First-principles data

At the HSE06 level, the point defect In_Hf in baddeleyite-type hafnium dioxide (charge 0, spin 1/2, about C1 symmetry, nucleus: O with 2 Hf at 2.03 to 2.08 Å and 1 In at 2.09 Å, 2.72 Å from the atom with the most spin) (remark: a lower, rearranged state exists) shows a net p-electron spin within the atom's projector augmented-wave sphere of 0.027 electrons.